Computed values

Q: What does GGA-PBEsol give for CoCuNiRu in F-43m, No. 216 (remark: doubtful)?
A: The spin polarization P close to the Fermi level is -25.31 %.

Task: estimate the DFT-LDA result for Ba2CuMoSe6 in I4/m.
Answer: spin polarization P close to the Fermi level 73.65 % and largest on-site spin moment 0.941 μ_B

Q: What does GGA-PBEsol give for magnetite (Fe3O4) in Fd-3m (-1.6% biaxial strain in the (001) plane) (remark: doubtful: the average over energy may be far from the value at the Fermi level itself, and can even change the other way)?
A: The spin polarization P close to the Fermi level is -71.37 %.

Q: What does PBE+D3(BJ) give for CuMg4O5 in I4/m, No. 87 (remark: doubtful)?
A: The spin polarization P close to the Fermi level is -63.73 %.

Q: What does GGA-PBEsol give for BaO6Ru2Sr in P4/mmm, No. 123?
A: The spin polarization P close to the Fermi level is 5.08 %.

Q: What does GGA-PBE give for Fe4MgNiO8 in R3m, No. 160?
A: The spin polarization P close to the Fermi level is -12.47 % and the largest on-site spin moment is 3.852 μ_B.

Task: estimate the GGA-PBEsol result for Co3In2Mn3 in P-4m2, No. 115 (remark: doubtful).
Answer: spin polarization P close to the Fermi level -49.99 %

Q: What does GGA-PBE give for CFeGaMn2 in P4/mmm, No. 123?
A: The spin polarization P close to the Fermi level is -16.84 % and the largest on-site spin moment is 1.441 μ_B.

Task: estimate the GGA-PBE result for Co10LaNd in Pmmm, No. 47 (remark: doubtful).
Answer: spin polarization P close to the Fermi level -22.79 %

Q: What does GGA-PBE give for IrLaO6Pb2 in R-3, No. 148?
A: The spin polarization P close to the Fermi level is -22.20 %.

Task: estimate the GGA-PBEsol result for La2MoN2O2 in P-6m2, No. 187 (under an applied pressure of 2.5 GPa) (remark: doubtful).
Answer: spin polarization P close to the Fermi level -23.22 %

Task: estimate the GGA-PBEsol result for FeNiPt2 in P4/mmm, No. 123 (+3% equibiaxial strain in (110), other strain components zero).
Answer: spin polarization P close to the Fermi level -53.27 %, largest on-site spin moment 3.280 μ_B, E_strain 36.11 meV/atom and average in-plane normal stress (+ tensile, − compressive) 14.48 GPa

Task: estimate the GGA-PBE result for HfVTi2O8 in Cmm2 (+1% biaxial strain in the (100) plane) (remark: doubtful).
Answer: spin polarization P close to the Fermi level 92.61 %

Task: estimate the GGA-PBEsol result for Ba2O6PrSb in Fm-3m, No. 225 (+2.4% equibiaxial strain in (110), other strain components zero).
Answer: spin polarization P close to the Fermi level 100 %, largest on-site spin moment 1.808 μ_B, E_strain 15.31 meV/atom and average in-plane normal stress (+ tensile, − compressive) 6.434 GPa

Task: estimate the GGA-PBE result for SeV in P6_3/mmc, No. 194 (constrained to the NiSe lattice).
Answer: spin polarization P close to the Fermi level 31.35 %, largest on-site spin moment 1.391 μ_B, ħω_p (directional average) 4.334 eV, ω_p ∥ c 5.515 eV, ρ × λ (directional average) 9.395 10⁻¹⁶ Ω m² and c-axis resistivity–mean free path product 5.815 10⁻¹⁶ Ω m²

Task: estimate the GGA-PBEsol result for Co5NiTi4 in P4/mmm, No. 123 (+0.5% (110) biaxial strain).
Answer: spin polarization P close to the Fermi level -16.63 %, E_strain 0.722 meV/atom and average in-plane normal stress (+ tensile, − compressive) 1.736 GPa

Task: estimate the DFT-LDA result for cubic perovskite O3SrV (-1.5% equibiaxial strain in (110), other strain components zero) (remark: doubtful).
Answer: spin polarization P close to the Fermi level 6.56 % and largest on-site spin moment 0.182 μ_B

Task: estimate the GGA-PBE result for LiMn2NaTe4 in Pm, No. 6.
Answer: spin polarization P close to the Fermi level 58.37 % and largest on-site spin moment 4.002 μ_B

Task: estimate the GGA-PBE result for antiperovskite Fe3NNi (under an applied pressure of 6 GPa).
Answer: spin polarization P close to the Fermi level -41.10 % and largest on-site spin moment 1.863 μ_B

Q: What does r²SCAN give for a 2D sheet of Se4SnV (-2% in-plane uniaxial strain perpendicular to the shortest lattice vector) (remark: doubtful)?
A: The spin polarization P close to the Fermi level is 64.35 % and the largest on-site spin moment is 1.311 μ_B.

Q: What does GGA-PBE give for HfO8TiV2 in Cmm2, No. 35 (-2.4% [100] uniaxial strain) (remark: doubtful: the average over energy may be far from the value at the Fermi level itself, and can even change the other way)?
A: The spin polarization P close to the Fermi level is 94.48 %.

Q: What does GGA-PBEsol give for Cr4N5V in R-3m, No. 166?
A: The spin polarization P close to the Fermi level is 45.06 %.

Q: What does r²SCAN give for GePt4V in P-6m2, No. 187 (+2.4% equibiaxial strain in (0001), other strain components zero)?
A: The spin polarization P close to the Fermi level is 47.30 %, the largest on-site spin moment is 1.762 μ_B, the E_strain is 26.46 meV/atom and the average in-plane normal stress (+ tensile, − compressive) is 11.01 GPa.

Q: What does WC give for L12 Ni3Pd?
A: The spin polarization P close to the Fermi level is -80.94 %, the shear modulus (VRH average) is 95.14 GPa, the E_Hill is 250.8 GPa, the single-crystal elastic constant C11 is 306.3 GPa, the single-crystal elastic constant C12 is 191.4 GPa and the single-crystal elastic constant C44 is 133.4 GPa.